First-principles data

| compound | space group | case | theory | remark | result |
|---|---|---|---|---|---|
| Ni2SiO4 spinel | - | carbon atom occupying a nickel lattice site, 1/16 substitution | r²SCAN+rVV10 | - | substitution energy E_sub 6.2 eV |
| PbSe2 | I4/mcm | manganese atom occupying a lead lattice site, 1/8 substitution | PBEsol+DMFT | - | highest long-lived on-site d-electron moment in the paramagnetic (PM) phase 4.843 μ_B; largest instantaneous d-shell magnetic moment 4.860 μ_B |
| HfMoSi4 | P4/mmm | - | mBEEF | doubtful: it includes the strain energy of another functional's geometry | enthalpy of formation -0.3 eV per atom |
| infinite-layer SrCuO2 | P4/mmm | aluminum atom occupying a copper lattice site, with 25% aluminum | r2SCAN meta-GGA | - | lattice parameter a 3.937 Å; lattice parameter c 3.418 Å; average distance from the dopant site to its 4 nearest neighbors 1.833 Å; volumetric strain based on volume per atom 0.665 % |
| Ta3TiVC5 | I4mm | (1 1 0)-oriented surface, 6.6 Å thin film | GGA-PBEsol | - | surface energy 1.7 J m⁻² |
| AlB4N5 | I-4 | neutral oxygen interstitial defect, supercell size: 30 atoms, reference: pure elements | SevenNet-0 (machine-learned potential) | - | defect formation enthalpy ΔH_f 2.7 eV |
| LaScNiS3 | P2_1/m | neutral sulfur self-interstitial, supercell size: 24 atoms, reference: pure elements | mBEEF | doubtful: it includes the strain energy of another functional's geometry | defect formation enthalpy ΔH_f 0.6 eV |
| Nb8As3P5 | Amm2 | neutral phosphorus vacancy defect (site 1 of 4), simulation box of 32 atoms | r2SCAN meta-GGA | - | mean outward relaxation of the nearest neighbours around the defect 0.034 Å; largest atomic shift in the host crystal 0.071 Å |
| β-SrCN2 | - | (11-20)-oriented surface, 3.9 Å thin film | CHGNet 0.3.0 (machine-learned potential) | - | surface energy 0.4 J m⁻² |
| LaNiGe2 | Pnma | - | vdW-DF2 | - | theoretical E_g 0.0 eV |
| Mg2SeTe | I-42d | - | SCAN+rVV10 | - | enthalpy of formation -1.2 eV per atom |
| UCu5 | F-43m | neutral Cu-on-U antisite, 24-atom cell | HSE06 hybrid DFT | doubtful: the cells may be in different spin or electronic states, so their differences needn't come from the stated change | M_tot per cell 6.929 μ_B |
| K2MnCl6 | Fm-3m | selenium atom occupying a chlorine lattice site, 1/24 substitution | r2SCAN meta-GGA | doubtful: the moment doesn't fit the electron count, so bands are partly filled on this k-mesh | M_tot per cell 13.25 μ_B; maximum local spin moment 3.111 μ_B |
| Mg3Y3Pt2Al | P31m | neutral magnesium antisite on the aluminum site, supercell size: 54 atoms, reference: pure elements | HSE06 hybrid DFT | doubtful: it includes the strain energy of another functional's geometry | defect formation enthalpy ΔH_f 0.8 eV |
| Ag2SiTe3 | Cmc21 | (010) surface, 3.8 Å film | GGA-PBEsol | - | surface energy 0.2 J m⁻² |
| MnAl6 | Cmcm | indium atom occupying a manganese lattice site, 1/4 substitution | AM05 | - | density of states within about 0.4 eV of the Fermi energy 0.414 states/eV per atom |